RuSi (Pm-3m), O diffusing interstitially, at the top of the highest barrier on the 3D diffusion pathway, 1 Si and 2 Ru neighboring O
functional: r2SCAN meta-GGA
remark: rough, from a coarse k-mesh
defect relaxation volume: 13.0 Å³

ZnO, Cu–F defect pair (Cu(Zn)–F(O)), ground-state structure at each charge state q
functional: DD-r2SCAN
remark: not checked against measurements
Ω_rel at q = 0: 5.2 Å³
strain derivative of the formation energy in charge state 0 under tensile biaxial strain in the (001) plane: -80 meV/%
dE_f/dε for uniaxial stress ∥ [100] (ε > 0 in tension, q = 0, min. over orientations): -25 meV/%
strain sensitivity of the defect formation energy under [100] uniaxial tensile stress, signed maximum over orientations (q = 0): -20 meV/%

Ge, Ta at an interstitial site (Ta(i)), in the lowest-energy configuration along its migration path
functional: DFT (PBEsol)
remark: the same calculation in r2SCAN missed its lab check
relaxation volume at charge +1, Fermi level at the top of the valence band: 17.6 Å³
relaxation volume for q = +1, E_F at the CBM: 24.7 Å³

monoclinic ZrO2 (P21/c), C at the O position (C(O)), ground-state structure at each charge state q
functional: r2SCAN meta-GGA
remark: not checked against measurements
relaxation volume at charge +3, Fermi level at the top of the valence band: -3.2 Å³
relaxation volume for q = +3, E_F at the CBM: -2.8 Å³

4H-SiC (P63mc), Pt at an interstitial site (Pt(i)), ground-state structure at each charge state q
functional: HSE06 hybrid DFT
remark: not checked against measurements
relaxation volume at charge +1, Fermi level at the top of the valence band: 21.0 Å³
relaxation volume for q = +1, E_F at the CBM: 21.4 Å³
formation energy shift per percent of tensile biaxial (001) strain, q = +1, at E_F = E_V: -648 meV/%
strain derivative of the defect formation energy for uniaxial stress along [100] (tensile strain positive), charge state +1, E_F at the VBM, minimum over defect orientations: -281 meV/%
maximum strain derivative of the defect formation energy over orientations, uniaxial tension along [100], charge state +1, Fermi level at the VBM: -212 meV/%

monoclinic HfO2 (P21/c), F–Mg defect pair (F(O)–Mg(Hf)), ground-state structure at each charge state q
functional: DD-r2SCAN
remark: not checked against measurements
relaxation volume at charge -1, Fermi level at the top of the valence band: 1.4 Å³
relaxation volume for q = -1, E_F at the CBM: 0.1 Å³
formation energy shift per percent of tensile biaxial (001) strain, q = -1, at E_F = E_V: 7 meV/%
formation energy change per unit tensile strain under [100] uniaxial stress, q = -1, E_F at the valence band maximum: -54 meV/%

Si, Al–O defect pair (Al(Si)–O(i)), ground-state structure at each charge state q
functional: r2SCAN meta-GGA
relaxation volume at charge +1, Fermi level at the top of the valence band: 8.9 Å³
relaxation volume for q = +1, E_F at the CBM: 6.0 Å³
min. slope of formation energy vs. (001) biaxial tensile strain across orientational variants of the defect, q = +1, E_F = VBM: -140 meV/%
max. slope of formation energy vs. (001) biaxial tensile strain across orientational variants of the defect, q = +1, E_F = VBM: 76 meV/%
strain derivative of the defect formation energy for uniaxial stress along [110] (tensile strain positive), charge state +1, E_F at the VBM, minimum over defect orientations: -70 meV/%
maximum strain derivative of the defect formation energy over orientations, uniaxial tension along [110], charge state +1, Fermi level at the VBM: 141 meV/%

alpha-MoSi2 (I4/mmm), vacancy on the Mo sublattice (V(Mo))
functional: DFT (PBEsol)
remark: not checked against measurements
defect relaxation volume: -3.0 Å³
slope of the defect formation energy versus biaxial strain in the (001) plane (tensile positive): 101 meV/%
strain coefficient of the formation energy for uniaxial stress along [100], tension positive: 37 meV/%

theta-CuAl2 (I4/mcm), In on Al's site
functional: r2SCAN meta-GGA
remark: not checked against measurements
defect relaxation volume: 7.8 Å³
slope of the defect formation energy versus biaxial strain in the (001) plane (tensile positive): -75 meV/%
strain coefficient of the formation energy for uniaxial stress along [100], tension positive: -24 meV/%

β-Si3N4, P–vacancy defect pair (P(N)–V(N)), in the lowest-energy configuration along its migration path
functional: r2SCAN meta-GGA
remark: a rival form or path lies close; not checked against measurements
relaxation volume at charge +1, Fermi level at the top of the valence band: 8.6 Å³
relaxation volume for q = +1, E_F at the CBM: 10.9 Å³

beta-Ga2O3 (C2/m), W at the Ga position (W(Ga)), ground-state structure at each charge state q
functional: HSE06 hybrid DFT
remark: not checked against measurements
relaxation volume at charge +3, Fermi level at the top of the valence band: 6.9 Å³
relaxation volume for q = +3, E_F at the CBM: 29.1 Å³
formation energy shift per percent of tensile biaxial (001) strain, q = +3, at E_F = E_V: -83 meV/%
formation energy change per unit tensile strain under [100] uniaxial stress, q = +3, E_F at the valence band maximum: 30 meV/%

ScAl (Pm-3m), F at a vacancy trap on the Al sublattice, fluorine with 1 Al and 4 Sc in its coordination shell
functional: r2SCAN meta-GGA
remark: rough, from a coarse k-mesh
defect relaxation volume: -1.0 Å³

InGaZnO4 (P2/m), Sb at the Ga position (Sb(Ga)), ordered cation arrangement, most stable geometry at each charge q
functional: DD-r2SCAN
remark: not checked against measurements
relaxation volume at charge +2, Fermi level at the top of the valence band: 11.9 Å³
relaxation volume for q = +2, E_F at the CBM: 19.3 Å³
formation energy shift per percent of tensile biaxial (001) strain, q = +2, at E_F = E_V: 51 meV/%
formation energy change per unit tensile strain under [100] uniaxial stress, q = +2, E_F at the valence band maximum: -10 meV/%

TiN, P–vacancy defect pair (P(N)–V(N)), in the lowest-energy configuration along its migration path
functional: DFT (PBEsol)
remark: a rival form or path lies close; not checked against measurements
defect relaxation volume: 11.0 Å³

cubic BAs (F-43m), vacancy of B next to interstitial H, in its lowest form at each charge
functional: DD-r2SCAN
remark: not checked against measurements
Ω_rel at q = 0: 3.5 Å³
strain derivative of the formation energy in charge state 0 under tensile biaxial strain in the (001) plane: -49 meV/%
dE_f/dε for uniaxial stress ∥ [110] (ε > 0 in tension, q = 0, min. over orientations): -51 meV/%
strain sensitivity of the defect formation energy under [110] uniaxial tensile stress, signed maximum over orientations (q = 0): 3 meV/%

zinc-blende AlAs (F-43m), Al on As's site, in its lowest form at each charge
functional: r2SCAN meta-GGA
remark: not checked against measurements
Ω_rel at q = 0: 9.7 Å³
lowest (most negative or least positive) strain derivative of the formation energy among defect orientations, (001) biaxial tension, q = 0: -79 meV/%
upper bound over defect orientations of the formation energy change per unit tensile biaxial strain in the (001) plane, defect charge 0: -33 meV/%
dE_f/dε for uniaxial stress ∥ [110] (ε > 0 in tension, q = 0, min. over orientations): -39 meV/%
strain sensitivity of the defect formation energy under [110] uniaxial tensile stress, signed maximum over orientations (q = 0): -16 meV/%